Calculated properties

Compound & Space group & System & Method & Ionization potential [eV] \\
\hline
(11-20)-oriented SnGeTe$_{2}$ surface & #12 & 8.6 Å film & DFT-LDA & 4.54 \\